Task: estimate the r2SCAN meta-GGA result for BaIrCu in C2/m.
Answer: volume per atom 25 Å³/atom

Task: estimate the optB88-vdW result for Hf1 Se5 in Cmcm, No. 63.
Answer: volume per atom 27 Å³/atom

Q: What does PET-MAD-S 1.6 (machine-learned potential) give for Au6 Si1 Sr1 in R3̄m, No. 166?
A: The volume per atom is 22 Å³/atom.

Task: estimate the PET-OMat-S (machine-learned potential) result for Ru3Pt5Al8 in Pm-3m.
Answer: volume per atom 14 Å³/atom

Task: estimate the r2SCAN meta-GGA result for Cs1 Li1 Se1 in P2₁/m, No. 11.
Answer: volume per atom 39 Å³/atom

Task: estimate the WC result for zinc peroxide in Pa3̄, No. 205.
Answer: volume per atom 10 Å³/atom

Task: estimate the MACE-MPA-0 (machine-learned potential) result for Sc8 Se5 Te7 in P1, No. 1.
Answer: volume per atom 28 Å³/atom

Q: What does HSE06 hybrid DFT give for Br4 I2 K1 Rb1 Te1 in Cm, No. 8?
A: The volume per atom is 40 Å³/atom.